We ran DFT-r2SCAN on Nb11 Ti1 in Cmmm, no. 65 (-3% uniaxial strain along [100], other dimensions held) and found that its average DOS within approximately ±0.4 eV of the Fermi level is 1.361 states/eV per atom. We ran DFT-PBEsol on Al4 Co3 Ir1 in P4/mmm, no. 123 and found that its lowest zone-center optical phonon frequency (negative if imaginary) is 103.6 cm⁻¹.